Simulation summary

[r²SCAN+rVV10] monoclinic SnNb2O6(100) on top of HfO2(011) [Pbca]: work of separation = 0.99 J m-2, shortest interatomic distance across the interface = 2.13 Å, interface dipole Δ = 0.12 eV
[r²SCAN+rVV10] tetragonal Pt2Si(101) on top of hexagonal AuSn(10-10): work of separation = 1.76 J m-2, shortest interatomic distance across the interface = 2.55 Å, CPD = 0.61 eV
[r²SCAN+rVV10] bilayer of Nb2Te6I (remark: this method failed a lab check: work of separation): work of separation = 0.309 J m-2
[r²SCAN+rVV10] tetragonal CuAl2(110) on top of rhombohedral AlF3(0001) (remark: this method failed a lab check: work of separation): work of separation = 0.79 J m-2